Calculated properties

Hf2TiC2 in C2/m; DFT (r2SCAN); energy of formation -0.87 eV/atom